With r²SCAN, we obtain for elpasolite Cs<sub>2</sub>NaEuF<sub>6</sub> an electron DOS mass m<sub>de</sub> of 14 m0, an effective density of states in the conduction band at 300 K of 1.3e+21 cm⁻³, an energy distance to the bottom of the conduction band of opposite spin of 3.74 eV, a m<sub>h</sub>* (DOS) of 35 m0, an effective valence band density of states (300 K) of 5.1e+21 cm⁻³ and a ΔE to next VB (same spin) of 0.00 eV.
With r²SCAN, we obtain for Ti<sub>5</sub>S<sub>4</sub> (I4/m) a small-sphere absorption in water over the 400–700 nm range of 23 μm²/μm³ and a small-sphere absorption in water over the 700–1350 nm range of 7.0 μm²/μm³.